At the WC level, Ca1 Sb1 Sc1 (No. 129) shows an electronic DOS in a window of about ±0.4 eV centered on the Fermi energy of 1.028 states/eV per atom.